Calculated properties

baddeleyite-type hafnium dioxide, (Sn_Hf–Sn_Hf) defect complex, q = 0
functional: r2SCAN
Q_Hf (Bader, single atom at r = 3.2 Å from the defect centre): 2.65 e
average Bader charge of 2 O atoms 3.2 Å from the defect center: -1.32 e
Q_O (Bader, single atom at r = 3.7 Å from the defect centre): -1.33 e
Q_O (Bader, single atom at r = 3.8 Å from the defect centre): -1.34 e
Q_Hf (Bader, single atom at r = 4.2 Å from the defect centre): 2.65 e
Q_Hf (Bader, single atom at r = 4.4 Å from the defect centre): 2.65 e